compound & symmetry & case & functional & remark & result \\
\hline
amorphous Si$_{3}$N$_{4}$ bearing 4.3 NH$_{2}$ and 4.3 NH nm⁻² compared with amorphous SiO$_{2}$ bearing 4.1 OH nm⁻² & - & initial uptake of dicarbonyl(cyclopentadienyl)(ethyl)ruthenium with no inhibitor, precursor partial pressure 10 Pa & transition-state theory on ωB97M-V//r²SCAN+rVV10 (no better than guessing on published processes) & r2SCAN+rVV10 missed its lab check on sticking probabilities; first steps on ideal surfaces, not a film's selectivity; one patch of a glass that a learned potential made; the limits are for a further step that takes 1 s or no time; the slab has a lower form; this approach missed its lab check on selectivity; uptake on SiO2 is rough & lower limit of log10 of the uptake rate on Si3N4 over that on SiO2 (350 °C) -8.0; upper limit of log10 of the uptake rate on Si3N4 over that on SiO2 (350 °C) -5.3 \\
bare Ru(0001) surface & - & reaction thiophene → C4H4S* (with its ring open), surface cell area 1.01 nm² & rev-vdW-DF2//r²SCAN+rVV10 & r2SCAN+rVV10 missed its lab check on barriers & activation barrier (from the adsorbed state) 0.21 eV; transition-state energy (relative to the separated reactants) -2.42 eV \\
bare Mo(110) surface & - & reaction AlMe3 → C3H8Al* + H* (by C-H scission; AlMe3 = trimethylaluminium), surface cell area 1.12 nm², p = 10 Pa & transition-state theory on rev-vdW-DF2//r²SCAN+rVV10 & this method missed its lab check on sticking probabilities; a lower path may exist; a lower, reacted state exists; with estimated vibrations & log10 of the net rate per site in s⁻¹, ignoring competing reactions (150 °C) 4.5; log10 of the net rate per site in s⁻¹, ignoring competing reactions (250 °C) 4.4; log10 of the net rate per site in s⁻¹, ignoring competing reactions (350 °C) 4.4; log10 of the net rate per site in s⁻¹, ignoring competing reactions (450 °C) 4.4 \\
freestanding HfO$_{2}$ membrane with (010) faces and 6 cation layers, derived from the monoclinic P21/c polymorph & - & surface loading of 1 NH$_{3}$ for every 26 Å² of each face & HSE06 on r²SCAN+rVV10 geometries & not checked against measurements; sensitive to the arrangement of H; the k-mesh can miss a band edge & electron affinity (from the bulk band edge, mean of both faces) 1.71 eV \\
single Ti atom on freestanding monolayer h-BN with one N vacancy & - & at the highest point of the minimum-energy path through the sheet & r²SCAN+rVV10 & - & deformation energy of the sheet 6.79 eV \\
surface reaction HCOOH_ads → COOH_ads + H_ads on Rh(111) with 6.0 × 10¹⁴ cm⁻² of preadsorbed Cl & - & supercell area of 1.01 nm² & RPBE//rev-vdW-DF2 & the reactant is unbound in this method, so this means little & activation barrier from the adsorbed reactant 0.68 eV \\
CH$_{3}$C(CH$_{2}$)CH$_{2}$* on Cu(111) & - & - & rev-vdW-DF2 & - & net Bader charge on the adsorbate -0.21 e; work function change on adsorption (one adsorbate per 0.9 nm²) -0.76 eV; highest harmonic wavenumber of the adsorbate 3078 cm-1 \\
MFM capacitor at V = 0 (film: Pca21 Hf$_{0.5}$Zr$_{0.5}$O$_{2}$ (001), both electrodes: W (110)) & - & 8 cation planes thick, ordered alloy, bcc W strained to fit the film, single domain, polarization counted from cubic fluorite, with Si in place of all the outermost cations at its top interface, polarized away from the top interface & PBEsol on r²SCAN+rVV10 geometries & the same calculation in HSE06 missed its lab check; an interface reacted & electron barrier (interface that the polarization points away from) 1.47 eV; electron barrier (interface that the polarization points toward) 1.74 eV; hole barrier (interface that the polarization points away from) 2.65 eV; hole barrier (interface that the polarization points toward) 2.38 eV \\
GaN & - & Mn replacing Ga, spin magnetic moments of 3 and 4 μB in charge states +1 and 0, respectively & DD-r²SCAN & from an extrapolated curve; such barriers missed their lab check, and real ones can be far lower & classical capture barrier from the configuration-coordinate curves (electron capture at charge +1) 1.32 eV; classical capture barrier from the configuration-coordinate curves (hole capture at charge 0) 0.12 eV \\
Nb(110) with 3.3 Cl/nm² on the terrace & - & etch step *NbCl + *Cl → NbCl2(g) (the Nb is an adatom, and takes Cl from the terrace), 1.23 nm² supercell & transition-state theory on r²SCAN+rVV10 & not checked against measurements; the products lie above the transition state; the saddle may be that of another motion & log10 of the rate constant of crossing the barrier in s⁻¹ (25 °C) 4.8; log10 of the rate constant of crossing the barrier in s⁻¹ (250 °C) 8.3; log10 of the rate constant of crossing the barrier in s⁻¹ (600 °C) 10.2 \\
alpha-quartz SiO2 & P3221 & C on Si's site next to interstitial Cu, charge +2, spin 1/2, about C1 symmetry, nucleus: Cu with 3 O at 1.80 to 2.14 Å and 1 Si at 2.61 Å, part of the defect and with the most spin & PBEsol on HSE06 geometries & - & net spin on the atom (in its Voronoi cell) 0.587 electrons \\
amorphous indium-gallium oxide (3:1 In:Ga) & - & In atom (bonded to 5 O at 2.05 to 2.14 Å), quenched structure 1, no defects & r2SCAN & such values missed their lab check, which had only other elements; a learned potential made the glass & quadrupole coupling C_Q of ¹¹⁵In -60 MHz; field-gradient asymmetry η 0.72 \\
W & Im$\bar{3}$m, no. 229 & substitutional Co dopant & PBEsol on r²SCAN geometries & not checked against measurements & solution energy (against bulk Co) 1.12 eV \\
HfZrO$_{4}$ & P2$_{1}$, no. 4 & Ge replacing Hf, chemically ordered alloy & DD-RSH-CAM & - & transition level above valence band (0/-2) 4.62 eV; transition level below conduction band (0/-2) 2.12 eV \\
amorphous InGaZnO$_{4}$ & - & O atom (neighbours Ga at 1.85 Å (which has 4 O), In at 2.12 Å (5 O), In at 2.15 Å (5 O); 3.6 Å from the defect) at an O vacancy (charge 0; the missing O was bonded to 3 In and 1 Ga; nearest metals Ga at 1.4 Å, In at 1.9 Å, In at 2.2 Å, In at 2.6 Å and Ga at 3.4 Å) & LAK on r²SCAN geometries & such values missed their lab check; a learned potential made the glass & quadrupole coupling C_Q of ¹⁷O 4.13 MHz; field-gradient asymmetry η 0.45 \\
amorphous oxide with a metal composition of In:Ga:Zn = 1:3:2 & - & O atom (bonded to 2 Ga and 1 Zn; 3.83 Å from the defect) at an O vacancy holding one H (charge -1; as H on metal; the missing O was bonded to 1 Ga and 3 Zn; nearest metals Ga at 1.6 Å, Zn at 1.6 Å, Ga at 2.0 Å, Ga at 3.2 Å and Ga at 3.3 Å) & r2SCAN & such values missed their lab check; a learned potential made the glass; it may ionize in a larger cell; metals trap two of the electrons, and in HSE06 such forms are almost never as stable as charge +1 & quadrupole coupling C_Q of ¹⁷O 4.86 MHz; field-gradient asymmetry η 0.70 \\